## initially bare MgO(100), then modified (O replaced by 2 F: 2.8 per nm²), recoil ejection of MgF4 from the surface, kick along the outward normal to the group MgF4 as a whole with ligands that it shared with its neighbours, which has 4 F-Mg bonds to the surface and whose Mg is outermost, 1.41 nm² cell at 0 K
DFT-r2SCAN results
mean length of its F-Mg bonds to the surface (before the kick): 1.94 Å
mean Mg-F bond length within the group (before the kick): 1.96 Å
total Bader charge of the group (before the kick): -1.74 e
Bader charge of the kicked Mg (before the kick): 1.74 e
mean Bader charge of the Mg bonded to it (before the kick): 1.70 e